ZrSSe (P-3m1), sheet, 1 layer / DFT (PBE) (remark: doubtful) / E$_{vac}$ − E$_{CBM}$: 5.6 eV
WMoS2Se2 (Cm), sheet, 2 layers / DFT (PBEsol) (remark: doubtful) / E$_{vac}$ − E$_{CBM}$: 3.6 eV
orthorhombic ordered Sn$_{0.5}$Si$_{0.5}$O$_{2}$ (Cmmm), (0 1 0) surface, t$_{film}$ = 12.9 Å / HSE06 hybrid DFT / E$_{vac}$ − E$_{CBM}$: 5.3 eV
tetragonal Sr$_{2}$ZrTiO$_{6}$ (I4/m), (1 0 0) surface, t$_{film}$ = 8.4 Å / r²SCAN+D3(BJ) / E$_{vac}$ − E$_{CBM}$: 2.9 eV
zinc-blende indium antimonide, (1 1 0) surface, t$_{film}$ = 4.6 Å / r2SCAN meta-GGA / E$_{vac}$ − E$_{CBM}$: 3.7 eV; vs expt.: electron affinity 4.59 eV (single crystal, (110) face, photoelectric threshold minus gap)
rhombohedral Ga$_{4}$P$_{2}$AsSb (R3m), (11$\bar{2}$0) surface, t$_{film}$ = 10.0 Å / DFT (PBEsol) / E$_{vac}$ − E$_{CBM}$: 4.3 eV
rhombohedral InSbSe$_{3}$ (R3m), free-standing 2D crystal, 2 layers thick / PBE+D3(BJ) (remark: doubtful) / E$_{vac}$ − E$_{CBM}$: 4.4 eV
half-Heusler titanium cobalt antimonide, (1 1 0) surface, t$_{film}$ = 12.5 Å / DFT (PBE) / E$_{vac}$ − E$_{CBM}$: 4.1 eV
monoclinic ordered Al$_{0.25}$Ga$_{0.75}$N (Cm), (0 1 0) surface, t$_{film}$ = 6.4 Å / DFT (PBE) / E$_{vac}$ − E$_{CBM}$: 3.9 eV
TiSnO4 (I-4m2), (100) surface, 7.7 Å film / DFT (PBE) / E$_{vac}$ − E$_{CBM}$: 4.5 eV
SnSSe (P63mc), sheet, 2 layers / DFT-LDA (remark: doubtful) / E$_{vac}$ − E$_{CBM}$: 5.7 eV
cubic V$_{4}$GaS$_{8}$, (0 0 1) surface, t$_{film}$ = 4.9 Å / DFT (PBEsol) / E$_{vac}$ − E$_{CBM}$: 5.1 eV